Simulation summary

1. cubic Cd$_4$SeTe$_3$ (P$\bar{4}$3m, #215): revTPSS formation energy from the elements -0.4 eV per atom
2. rhombohedral HfS$_8$TiZr$_2$ (R3m, #160): GGA-PBEsol formation energy from the elements -1.3 eV per atom